Calculated properties

Compound & Space group & System & Theory & Substitution energy E$_{sub}$ [eV] \\
\hline
β-Nb$_2$C & - & N$_\text{C}$ (site 2 of 2), 1-in-9 replacement & optPBE-vdW & -1.45 \\
tetragonal ZrHf$_4$N$_4$ & I4/m, #87 & Na$_\text{Hf}$, 1-in-16 replacement & PET-MAD-S 1.6 (machine-learned potential) & 1.98 \\